First-principles data

CrCdSTe (space group P3m1), keeping the CrMnSTe lattice by GGA-PBEsol → density of electronic states g(E) within roughly 0.2 eV on either side of the Fermi level 0.471 states/eV per atom, mean Fermi velocity ⟨vF⟩ 2.082 10⁵ m/s, DOS spin polarization near EF 29.48 %, largest single-site spin moment (m_max) 2.162 μB
MgAlCH (space group P4/mmm) by GGA-PBE → density of electronic states g(E) within roughly 0.2 eV on either side of the Fermi level 0.103 states/eV per atom